crystal, symmetry, functional, remark, hole mass (harmonic mean over directions) [m_e]
AlAsO4 (aluminium arsenate), I41/amd, DFT-r2SCAN, doubtful, 1.569